Simulation summary

At the DFT (r2SCAN) level, Nb4Ti5Al2Li4O25 (P1, no. 1) (remark: without LO-TO splitting) shows a maximum zone-center phonon frequency (no LO-TO splitting) of 1010 cm⁻¹. At the DFT (r2SCAN) level, AlSiP3 (Pnma) shows a computed min. direct gap of 1.51 eV.